Crystal & System & Method & Remark & Result \\
\hline
bare tetragonal SrTiO3(001), SrO-ended & ordered monolayer of the alcohol C10H5F17O (R-OH → RO* + H*, R = 1H,1H,2H,2H-perfluorodecyl, H* on a surface anion) & optB88-vdW on rev-vdW-DF2 geometries & this kind of calculation missed its lab check & grafting density σ with minimum energy per molecule (σ = 1.65, 2.2 or 3.3) 1.65 molecules/nm² \\
the transition state of the gas-phase reaction Hf(CH3)2Cp2 + HOSiH2OSiH2OH → Hf(OSiH2OSiH2OH)(CH3)Cp2 + CH4 & singlet path; path: direct proton transfer from the second OH; second reactant: a molecular model of a pair of neighbouring silanols; surface modeled: silica & ωB97X-D3(BJ) & - & imaginary-mode wavenumber (magnitude) 515 cm⁻¹; carbon–hydrogen interatomic distance for the additional bond joining the reactants 1.53 Å; MBO(C–H) for the additional bond between reactants 1 and 2 0.37; net Hirshfeld charge on the first reactant moiety 0.11 e \\
bulk ZnTe (F-43m) in which 1.56% of the zinc sites are occupied by sodium (impurity density 2.8×10²⁰ cm⁻³) & periodic array of neutral dopants, at the undoped r2SCAN+rVV10 lattice, no spin-orbit coupling & LAK on r2SCAN geometries & not checked against measurements & free-hole-to-acceptor ratio p/NA 1 \\
the reaction Ru(dmbd)(CO)3* → Ru(CH3C(CH2)C(CH2)CH2)(CO)3* + H* on Al-terminated RuAl(100) precovered with 22.3 Ru per nm² & 1.61 nm² cell, dmbd: 2,3-dimethylbutadiene & harmonic transition-state theory on rev-vdW-DF2 & this method missed its lab check on clean surfaces' barriers; an adsorbed state may be short-lived; it may split as it lands; the search may have missed a lower arrangement of the layer; may be too fast, as any rise to the separated fragments isn't counted & log10(kf/s⁻¹) at 200 °C 11.3; log10(kf/s⁻¹) at 300 °C 11.6; log10(kf/s⁻¹) at 400 °C 11.8 \\